In₄SbBi₃ (P4mm) / DFT-PBE / configurational energy relative to the ordered Pmma structure containing 25% unlike pairs 0.013 meV/atom